Calculated properties

## CaPuBr4 (C2/m)
HSE06 results
computed band gap: 1.1 eV

## C3H6IN3S2 (C2/c)
r2SCAN+rVV10 results
electron density-of-states effective mass: 6.4 m_0
electron effective density of states (Nc) at 300 K: 4.1e+20 cm⁻³
gap to the next-higher conduction band: 0.00 eV
hole effective mass mp*: 6.5 m_0
valence band DOS mass: 6.0 m_0
effective valence band density of states (300 K): 3.7e+20 cm⁻³

## Rb2PbTeS (P21/m)
r2SCAN + spin-orbit coupling results
SOC-induced valence-band spin splitting: 0.00 meV
valence-band spin-splitting constant: 0.00 eV Å
SOC-induced conduction-band spin splitting: 0.00 meV
conduction-band spin-splitting constant α: 0.00 eV Å

## Y2CoCrO6 (P21/c)
r2SCAN+U results
elastic modulus c46: 4.2 GPa

## LaY4Se5 (R-3m)
r2SCAN results
ΔHf: -2.1 eV/atom

## NaTlMgF6 (P42nm)
r2SCAN results
EFG tensor eigenvalue Vzz for Mg: 0.49 ×10²¹ V/m²
Mg quadrupolar asymmetry parameter ηQ: 0.83
magnitude of the Mg quadrupole coupling constant: 2.34 MHz
highest nuclear quadrupole resonance frequency of magnesium: 0.636 MHz

## MgMn3F8 (Pm-3m)
r2SCAN+U results
ρ: 4.23 g/cm³

## ScTi3Ru4 (Pmmm)
r2SCAN results
density of states at the Fermi level: 0.26 per eV per atom